First-principles data

[HSE] trigonal NaTl2CrCl6(11-20) surface in P-3m1, slab thickness = 6.9 Å: surface energy = 0.08 J/m^2
[PBEsol+SOC] GdCu2In, (110) film, about 9 Å thick, with Hf for the outermost Gd: magnetic moment = 0.89 μ_B/atom
[r²SCAN] vacancy-ordered double perovskite rubidium hexachlorozirconate(111) surface in Fm-3m, slab thickness = 5.8 Å: surface energy = 0.08 J/m^2
[r²SCAN] hexagonal MgCu2 in P63/mmc, Ag dopant on a Mg site, on 1 of 12 sublattice sites: ΔE_sub = 0.46 eV
[revTPSS] hexagonal NbMoCuAl3 in P63mc: N(E) within ~0.4 eV of EF = 0.369 states/eV per atom
[r²SCAN] hexagonal WMo2C3 in P-62m, P dopant on a C site, on 1 of 18 sublattice sites: N(E) within ~0.4 eV of EF = 0.186 states/eV per atom
[HISS] ordered Mg0.5Zn0.5Te, film with its surfaces parallel to the (110) planes, thickness ≈ 11 Å, Se substituted for the outermost Te: theoretical bandgap energy = 2.97 eV
[r²SCAN] monoclinic Y2FeC2 in C2/m (remark: doubtful): bulk elastic modulus = 104 GPa